Formula; Symmetry; System; Method; Remark; Result
HfMoN2; P-3m1, trigonal; (10-10)-plane biaxial strain: +1.6%; DFT-r2SCAN; doubtful: the k-mesh, or the interpolation on it, may be too coarse; "near-Fermi-level density of states (DOS, window half-width ≈ 0.2 eV) 0.265 states/eV per atom; ⟨v_F⟩ 3.432 10⁵ m/s"
rutile GeO2; P42/mnm; +2% biaxial strain in the (001) plane, other dimensions held; DFT-PBE; -; "E(ε) − E(0) 8.120 meV per atom; mean in-plane stress (negative in compression) 6.768 GPa"
BaSrSnTiO6; Pmmm, orthorhombic; -; DFT-r2SCAN; -; calculated band-gap energy 3.2 eV
In4Sb3Bi; Pmm2, orthorhombic; +4.5% shear deformation between [010] and [001]; DFT-PBEsol; -; "E(ε) − E(0) 5.259 meV per atom; shearing stress 1.041 GPa"
Sc6AlN7; R-3m, rhombohedral; -; PET-OMAD-S+D3(BJ) (machine-learned potential); -; bulk modulus K 223 GPa
TaReS4; P-3m1, trigonal; at 6 gigapascals; rev-vdW-DF2; -; near-Fermi-level density of states (DOS, window half-width ≈ 0.4 eV) 0.700 states/eV per atom
ScTaSbP; P63mc; -; DFT-PBEsol; -; volume 19 A^3/atom
perovskite rubidium manganese fluoride; -; +2% biaxial strain in (001), no Poisson relaxation; DFT-PBEsol; -; electron effective mass 0.47 mₑ